formula & space group & system & method & result \\
\hline
monoclinic HfO2 & P21/c & Ca on Hf's site next to N on O's site, charge 0, spin 1/2, on the O site with 3 Hf at a mean 2.08 Å, about C1 symmetry, nucleus: O with 3 Hf at 2.05 to 2.12 Å, 2.53 Å from the atom with the most spin & DFT-HSE06 & ¹⁷O isotropic hyperfine coupling constant -7.40 MHz; electron–nuclear dipolar coupling constant T for ¹⁷O (A∥ = A$_{iso}$ + 2T) -5.21 MHz; nuclear quadrupole coupling constant of ¹⁷O -0.97 MHz; quadrupole asymmetry parameter 0.66; spin-up minus spin-down electron count in the atom's Voronoi cell 0.029 electrons; PAW-sphere s spin population of the atom 0.001 electrons \\
AlN (aluminum nitride) & - & complex of Hf on the Al site and O on the N site, charge +1, spin 1/2, about C1 symmetry, nucleus: Hf with 3 N at 1.99 to 2.10 Å and 1 O at 2.13 Å, part of the defect and with the most spin & PBEsol on HSE06 geometries & spin-up minus spin-down electron count in the atom's Voronoi cell 0.310 electrons \\